Computed values

compound & symmetry & method & result \\
\hline
monoclinic ordered Sn$_{0.25}$Ge$_{0.5}$Si$_{0.25}$O$_2$ & C2 & PBE & average bond length from Ge to its 4 closest atoms 1.763 Å; average bond length from Sn to its 4 closest atoms 1.973 Å \\
triclinic ordered Li$_2$Si$_{1.5}$Ge$_{0.5}$O$_5$ & P1 & LDA & average bond length from Ge to its 4 closest atoms 1.742 Å \\
HfGeSi4N8 & Pm & PBEsol & average bond length from Ge to its 4 closest atoms 1.827 Å; average bond length from Hf to its 4 closest atoms 1.975 Å \\
Si3Ge3N8 & C2 & PBEsol & average bond length from Ge to its 4 closest atoms 1.845 Å; average bond length from Si to its 4 closest atoms 1.749 Å \\
monoclinic Sn$_4$Hf$_3$GeN$_8$ & Pm & LDA & average bond length from Ge to its 4 closest atoms 1.865 Å; average bond length from Hf to its 4 closest atoms 2.037 Å \\
monoclinic ordered Sn$_{0.25}$Ge$_{0.25}$Si$_{0.5}$O$_2$ & C2 & PBE & average bond length from Ge to its 4 closest atoms 1.758 Å; average bond length from Sn to its 4 closest atoms 1.952 Å \\
monoclinic Hf$_2$ZrGeSi$_2$N$_8$ & C2 & PBEsol & average bond length from Ge to its 4 closest atoms 1.934 Å; average bond length from Zr to its 4 closest atoms 2.064 Å \\
monoclinic ordered MgSi$_{0.5}$Ge$_{0.5}$N$_2$ & Pc & PBEsol & average bond length from Ge to its 4 closest atoms 1.864 Å; average bond length from Si to its 4 closest atoms 1.756 Å \\
monoclinic ordered Sn$_{0.5}$Ge$_{2.5}$N$_4$ & Pm & PBEsol & average bond length from Ge to its 4 closest atoms 1.854 Å \\
monoclinic ordered Sn$_{0.25}$Ge$_{0.75}$O$_2$ & C2 & r²SCAN & average bond length from Ge to its 4 closest atoms 1.748 Å \\
monoclinic ordered Ge$_{0.5}$Si$_{0.5}$O$_2$ & P2$_1$ & PBEsol & average bond length from Ge to its 4 closest atoms 1.749 Å \\
monoclinic PbGeO$_3$ & Cm & LDA & average bond length from Ge to its 4 closest atoms 1.830 Å \\
triclinic ordered Si$_{0.5}$Ge$_{1.5}$N$_2$O & P1 & LDA & average bond length from Ge to its 4 closest atoms 1.801 Å \\
monoclinic HfGe$_2$Si$_3$N$_8$ & Cm & PBEsol & average bond length from Ge to its 4 closest atoms 1.942 Å; average bond length from Hf to its 4 closest atoms 2.085 Å \\
thortveitite-type In$_2$Ge$_2$O$_7$ & C2/m & PBEsol & average bond length from Ge to its 4 closest atoms 1.758 Å \\
GeSi2N4 & Cc & PBEsol & average bond length from Ge to its 4 closest atoms 1.834 Å \\
monoclinic ordered Sn$_{0.5}$Si$_2$Ge$_{0.5}$C$_2$ & Cm & PBE & average bond length from Ge to its 4 closest atoms 2.327 Å; average bond length from C to its 4 closest atoms 2.001 Å \\
monoclinic Si$_6$Ge$_3$CSn$_2$ & Cm & r²SCAN & average bond length from Ge to its 4 closest atoms 2.377 Å; average bond length from C to its 4 closest atoms 2.109 Å \\
triclinic YLaSiGeO$_7$ & P1 & PBEsol & average bond length from Ge to its 4 closest atoms 1.757 Å \\
monoclinic CaSnGeO$_5$ & C2/c & PBEsol & average bond length from Ge to its 4 closest atoms 1.767 Å \\
GeCSi10 & Cm & PBE & average bond length from Ge to its 4 closest atoms 2.318 Å; average bond length from C to its 4 closest atoms 2.083 Å \\
monoclinic ordered Sn$_{0.5}$Ge$_{0.5}$O$_2$ & Pc & r²SCAN & average bond length from Ge to its 4 closest atoms 1.748 Å \\
monoclinic ordered Si$_{0.5}$Ge$_{0.5}$ & Pm & PBE & average bond length from Ge to its 4 closest atoms 2.442 Å \\
monoclinic Ti$_2$GeO$_6$ & C2 & PBE & average bond length from Ge to its 4 closest atoms 1.761 Å; average bond length from Ti to its 4 closest atoms 1.817 Å \\